{"formula": "α-cristobalite SiO2(101) with a single-silanol density of 4.9 nm⁻²", "case": "reaction Ga-O-H* + SiH3(NiPr2) → Ga-O-SiH3* + HNiPr2 (next cycle's ligand exchange; following O-H* + GaMe3 → O-GaMe2* + CH4 and then O-GaMe2* + H2O → O-GaMe(OH)* + CH4 and then O-GaMe(OH)* + H2O → O-Ga(OH)2* + CH4; the grafted Ga is bonded to one O and one OH of the surface), 1.63 nm² surface cell", "xc": "transition-state theory on rev-vdW-DF2//r²SCAN+rVV10", "remark": "r2SCAN+rVV10 missed its lab check on barriers; a barrierless path may exist; the reference surface relaxed to a lower form; the starting fragment isn't quite the equation's", "log10 of the rate constant of crossing the barrier from an intermediate in s⁻¹, 100 °C": 1.8, "log10 of the rate constant of crossing the barrier from an intermediate in s⁻¹, 200 °C": 3.9, "log10 of the rate constant of crossing the barrier from an intermediate in s⁻¹, 300 °C": 5.3, "log10 of the rate constant of crossing the barrier from an intermediate in s⁻¹, 400 °C": 6.3}